Ca5CrN5 in Pbcm / DFT-r2SCAN / distance to the convex hull 9 meV per atom / E_coh per atom 4.53 eV per atom / density ρ 3.22 g/cm³
Cu3GeSe4 in I-42m / DFT-r2SCAN / spectral reflectance R(λ) at 450 nm 24 % / spectral reflectance R(λ) at 550 nm 22 % / spectral reflectance R(λ) at 633 nm 25 % / spectral reflectance R(λ) at 650 nm 26 %
RbMgNiCl6 in C2 / r2SCAN+U+rVV10 / total magnetic moment per atom 0.00 μ_B/atom
LuRhO3 in Pnma / DFT-HSE06 / calculated direct band gap 2.80 eV / calculated E_g (with SOC) 2.75 eV; vs experimental value: band gap = 2.2 eV (perovskite, approximate)
BaCaTe2 in Pmmn / r2SCAN+rVV10 / shortest Ca–Te distance 3.17 angstrom / shortest Ba–Te distance 3.39 angstrom
C17H17N3O2S in P21 / r2SCAN+rVV10 / electron effective mass m_e* along the b direction 9.7 m_0 / effective mass of electrons at an angle of 15° to [101] 27 m_0
HoPtAs in P63/mmc / DFT-r2SCAN (remark: 4f levels left out) / calculated E_g (with SOC) 0.00 eV
NaBeN in Cmce / DFT-HSE06 / calculated direct band gap 2.47 eV / calculated E_g (with SOC) 2.39 eV